First-principles data

We ran PBEsol ΔSCF on r2SCAN+rVV10 geometries on a C atom (bonded to O and 2 C, and to O of the surface) of intact adsorbed hexafluoroacetylacetone (enol) on fluorinated (001) surface of monoclinic HfO<sub>2</sub> with a bridging F coverage of 7.6 nm⁻² (adsorbate coverage of 0.95 per nm²) (remark: not checked against measurements; one of several forms of this termination; the surface is metastable, as it has a lower form; at best metastable, as a reacted form is lower) and found that its relative C 1s binding energy (zero at C bonded to O and 2 C in Hhfac vapour, 1.31, 1.36 and 1.52 Å from the neighbouring heavy atoms) is 0.34 eV.